{"formula": "CaLa₂Bi₉ intermetallic", "sg": "P4/mmm, tetragonal", "xc": "r2SCAN+rVV10", "volume [Å³ per atom]": 30.6}
{"formula": "Ba2Zr6PCl17", "sg": "I4/m", "xc": "r2SCAN+rVV10", "volume [Å³ per atom]": 25.2}
{"formula": "KBaHg₄ intermetallic", "sg": "Imm2, orthorhombic", "xc": "DFT-r2SCAN", "volume [Å³ per atom]": 31.2}
{"formula": "La₆Ag₃Ga intermetallic", "sg": "P2₁/m, monoclinic", "xc": "DFT-r2SCAN", "volume [Å³ per atom]": 29.5}